## C3H3BrO2 (Cmc21), at 3 GPa
vdW-DF-C09 results
directionally averaged hole effective mass (harmonic mean): 3.490 m0

## orthorhombic Fe3MnNiPt (Pmm2), under an applied pressure of 7.5 GPa
SOGGA results
remark: doubtful
net spin moment: 0.93 μB per atom